## Mg2Rh3Ga2 (C2/m)
r²SCAN results
resistivity × MFP, worst axis: 16.0 ×10⁻¹⁶ Ω m²

## C5H9DyN2O8 (C2221)
r2SCAN+rVV10 results
number of 2p electrons per carbon atom in filled states: 2.0
C 2p-band center vs. VBM (occupied states): -5.53 eV
number of 2p electrons per oxygen atom in filled states: 4.7
O 2p-band center vs. VBM (occupied states): -2.60 eV